DFT results

amorphous InGaZnO4 cooled from the melt at 3 K/ps, In atom (with a share of the trapped electrons; neighbours O at 2.10, 2.16 and 2.29 Å; nearest metal Ga at 2.80 Å; 1.72 Å from the defect) at an O vacancy holding one H (charge -1; as H on metal; the missing O was bonded to 1 In, 1 Ga and 1 Zn; nearest metals In at 1.7 Å, Ga at 1.8 Å, Zn at 2.1 Å, Zn at 2.8 Å and Ga at 3.1 Å) by DFT-r2SCAN (remark: not checked against measurements; a learned potential made the glass; metals trap two of the electrons, and in HSE06 such forms are almost never as stable as charge +1; without the cell's charged background, about 0.2 eV higher per unit of positive charge; with the core hole its sign may differ) => initial-state In 1s core-level binding energy shift relative to the In average in the defect-free film 0.49 eV, initial-state chemical shift of the In 1s XPS binding energy from the same atom's defect-free value 0.05 eV